DFT results

Within r2SCAN, Rb₂HgO₂ in No. 139 is found to have a ρ of 5.50 g/cm^3, a formation energy with respect to competing phases of -249 meV atom⁻¹ and an energy of cohesion of 2.68 eV/atom.

KSmO₂ in No. 166 was studied in HSE06 (remark: 4f levels left out), where its calculated band gap Eg equals 5.29 eV.

Within r2SCAN, CaFeP₂ in No. 66 is found to have a ρ of 3.60 g/cm^3, a formation energy with respect to competing phases of 129 meV atom⁻¹, an energy of cohesion of 4.12 eV/atom and a Fermi-level density of states of 0.23 per eV per atom.

Within PBE, Li6Cu3Ga in P-6m2 is found to have a net magnetization of 0.00 μ_B/atom.

MoPO₄ in No. 63 was studied in r2SCAN+U, where its ρ equals 4.46 g/cm^3 and its formation energy with respect to competing phases equals -93 meV atom⁻¹.

NdCu₃FeTi₃O₁₂ in No. 148 was studied in r2SCAN+U, where its ρ equals 5.86 g/cm^3 and its formation energy with respect to competing phases equals 14 meV atom⁻¹.

Dy3Pd2Si3 in Cmcm was studied in PBE, where its ρ equals 8.29 g/cm^3, its formation energy with respect to competing phases equals 7 meV atom⁻¹ and its Fermi-level density of states equals 0.37 per eV per atom.

MgCr₄VS₈ in No. 10 was studied in r2SCAN, where its ρ equals 3.69 g/cm^3 and its energy of cohesion equals 4.32 eV/atom.